Simulation summary

When the neutral In vacancy in In2CuCa [Cmcm, #63] (μ_In at the In-rich limit) is calculated with r²SCAN, the formation energy is 1.54 eV.
We ran r2SCAN with HSE06 band edges on vanadium incorporated on the Mg sublattice in Mg2AsN3 [Cmc21, #36] and found that its transition level above valence band (+3/+2) is 0.33 eV, its transition level below conduction band (+3/+2) is 3.77 eV, its transition level above valence band (+2/+1) is 1.33 eV, its transition level below conduction band (+2/+1) is 2.77 eV, its transition level above valence band (+1/0) is 3.16 eV and its transition level below conduction band (+1/0) is 0.94 eV.
We ran HSE on an As–In defect pair (As_Ge–In_Ge) in diamond-cubic Ge and found that its net spin moment (charge 0) is 0 μB.
We ran r²SCAN on a (11-20) slab of Mo3Se4 [R-3, #148] (Se termination above Se) and found that its outer atoms move out from slab middle (Se) is -0.04 Å.
We ran r²SCAN on a (100) slab of PdO2 [Pnnm, #58] (O termination above Pd) and found that its work function is 7.18 eV.
We ran HSE on a Sn–vacancy defect pair (Sn_In–V_In) in zinc-blende InP [F-43m, #216] (remark: Sn_In–v_In can rearrange into a lower defect; v_In can rearrange into a lower defect) and found that its binding energy (positive if they attract) (Fermi level at mid-gap) is 0.67 eV and its binding energy (positive if they attract) (Fermi level at the conduction band's bottom) is 0.92 eV.
When the (0001) surface of BaAuP [P63/mmc] (ending in half a plane of AuP over Ba) is calculated with r2SCAN+rVV10, the outer atoms move out from slab middle (Au) is -0.03 Å and the outer atoms move out from slab middle (P) is -0.36 Å.
We ran r2SCAN with HSE06 band edges on C incorporated on the Si sublattice in Ir3Si5 [P21/c, #14] (Wyck. 4e, frac. coords 0.45 0.22 0.31, defect's lowest-energy growth limit) (remark: further charges may be stable) and found that its formation energy with Fermi level at valence band top (charge 0) is 3.50 eV and its formation energy with Fermi level at valence band top (charge -2) is 6.16 eV.
When a Hf–O defect pair (Hf_La–O_i) in A-La2O3 is calculated with HSE (remark: the host may rearrange around Hf_La–O_i(-3)), the transition level above valence band (-1/-3) is 5.14 eV and the transition level below conduction band (-1/-3) is 0.17 eV.
We ran HSE on S incorporated on the O sublattice in Sr3O5C [I4/mcm, #140] (16l Wyckoff site, x = 0.12, y = 0.62, z = 0.33) and found that its transition level above valence band (+3/+2) is 0.51 eV, its transition level below conduction band (+3/+2) is 6.07 eV, its transition level above valence band (+2/0) is 1.89 eV, its transition level below conduction band (+2/0) is 4.69 eV, its transition level above valence band (0/-2) is 5.39 eV and its transition level below conduction band (0/-2) is 1.19 eV.
When YPSe2S2 [P-1, #2] is calculated with r2SCAN+rVV10, the volume is 25.5 Å³/atom.
We ran r2SCAN+rVV10 with HSE06 band edges on a S interstitial in P-MoCu2S4 and found that its unpaired electrons (charge +1) is 1, its unpaired electrons (charge 0) is 0.00 and its unpaired electrons (charge -1) is 1.
We ran r²SCAN on an isolated Mn impurity in Cu3Au-type PtNi3 (remark: it replaces Ni; with a chemical potential of -0.05 eV for the replaced atom) and found that its heat of solution from its element is -0.98 eV.
We ran HSE on an O interstitial in orthorhombic SnSrO3 [Pnma, #62] (remark: further charges may be stable) and found that its transition level above valence band (+1/0) is 0.79 eV, its transition level below conduction band (+1/0) is 2.75 eV, its transition level above valence band (0/-2) is 3.18 eV and its transition level below conduction band (0/-2) is 0.35 eV.
We ran r²SCAN on a (01-11) slab of TiHf2Ba3O9 [P-3m1, #164] (Ba3O3 termination above Hf2TiO6, from the bulk band edges) and found that its ionization energy is 3.66 eV.
When the O vacancy in Zr3Lu4O12 [P1, #1] (1a site at (0.57, 0.12, 0.46)) is calculated with r2SCAN with HSE06 band edges (remark: further charges may be stable), the unpaired electrons (charge +2) is 0.00, the unpaired electrons (charge +1) is 1, the unpaired electrons (charge 0) is 0.00, the unpaired electrons (charge -1) is 1 and the unpaired electrons (charge -2) is 0.00.
When F incorporated on the O sublattice in ferroelectric orthorhombic ZrO2 (4a site (0.13, 0.43, 0.36), most favorable growth conditions for the defect) is calculated with r2SCAN with HSE06 band edges (remark: further charges may be stable), the formation energy with Fermi level at valence band top (charge +1) is -4.30 eV and the formation energy with Fermi level at valence band top (charge 0) is 0.61 eV.
When N incorporated on the O sublattice in C7H7LiO4 [P21/c, #14] (4e (0.24, 0.05, 0.25)) is calculated with r2SCAN+rVV10 with HSE06 band edges, the zero phonon line (hole capture at charge -1) is 2.14 eV, the relaxation energy (hole capture at charge -1) is 0.96 eV, the mean phonon energy (hole capture at charge -1) is 75 meV, the lower bound on the Huang Rhys factor (hole capture at charge -1) is 12.9, the classical barrier to nonradiative capture (hole capture at charge -1) is 0.36 eV and the emission peak if radiative (hole capture at charge -1) is 1.17 eV.
When alpha-Bi2O2(SeO3) [Aem2] is calculated with r2SCAN+rVV10, the calculated least direct gap is 3.32 eV and the calculated band gap with spin-orbit coupling is 2.98 eV.
When a random solid solution of (SrxCa1−x)2CuO3 (x = 0.75) [Immm, #71] is calculated with r²SCAN, the volume is 14.0 Å³/atom.
We ran HSE on Al incorporated on the Ge sublattice in ordered MgSn0.5Ge0.5P2 [I-4, #82] (remark: further charges may be stable) and found that its transition level above valence band (0/-1) is 0.09 eV and its transition level below conduction band (0/-1) is 2.18 eV.
When Ge2Sb2S5 [P-3m1, #164] is calculated with r2SCAN+rVV10, the volume is 22.8 Å³/atom.
We ran HSE on a (110) slab of MgCs3H5 [I4/mcm, #140] (Cs termination above 2 H, from the bulk band edges) and found that its ionization energy is 3.61 eV.
We ran HSE on a N–Te defect pair (N_P–Te_P) in zinc-blende GaP [F-43m, #216] and found that its binding energy (positive if they attract) (N_P(0) + Te_P(+1) → N_P–Te_P(+1)) is 0.08 eV.